| compound | symmetry | functional | result |
|---|---|---|---|
| InAlSe3 | Cc | r2SCAN | formation energy from the elements -0.8 eV per atom |
| Ag5AuZn4 | C2 | r2SCAN | density of states N(E) averaged over approximately E_F ± 0.4 eV 0.251 states/eV per atom; ω_max(Γ) of the simulation cell 182.3 1/cm; excess enthalpy over a mechanical mixture of Immm Au3Zn2 and Immm Ag3Zn2 -9.529 meV atom⁻¹ |